Simulation summary

monoclinic Ru3OsP2O10 (space group C2/m); DFT (r2SCAN); average distance from Os to its 6 nearest neighbors 2.086 Å; average distance from Ru to its 6 nearest neighbors 2.090 Å